* bare Ru(0001) versus hydroxylated monoclinic ZrO2(-111), with 4.5 bridging OH per nm², initial uptake of dicarbonyl(cyclopentadienyl)(ethyl)ruthenium with no inhibitor, gas-phase precursor at a pressure of 10 Pa: transition-state theory on rev-vdW-DF2//r²SCAN+rVV10 (no better than guessing on published processes) (remark: this method missed its lab check on sticking probabilities; first steps on ideal surfaces, not a film's selectivity; this approach missed its lab check on selectivity; uptake on Ru(0001) may be too high) log10 of the uptake rate on Ru(0001) over that on ZrO2 (150 °C) 14.3, log10 of the uptake rate on Ru(0001) over that on ZrO2 (250 °C) 11.7, log10 of the uptake rate on Ru(0001) over that on ZrO2 (350 °C) 10.0